Simulation summary

HSE06 on r²SCAN geometries gives an O atom (bonded to 2 In and 2 Zn; 3.83 Å from the defect) at interstitial H (charge -1; as a hydroxyl; nearest metals Zn at 2.4 Å, In at 2.5 Å, In at 2.5 Å, In at 2.6 Å and Ga at 2.9 Å) in low-density a-InGaZnO<sub>4</sub> (ρ = 5.53 g/cm³) (remark: such values missed their lab check; a learned potential made the glass; it may ionize in a larger cell; metals trap two of the electrons, and in HSE06 such forms are almost never as stable as charge +1) a ¹⁷O quadrupole coupling C_Q (eQV_zz/h) of 2.51 MHz.